DFT results

At the r²SCAN level, yttrium titanium silicide (YTiSi) (P4/nmm, tetragonal) shows a shortest Ti–Si distance of 2.70 Å and a shortest Y–Si distance of 2.97 Å.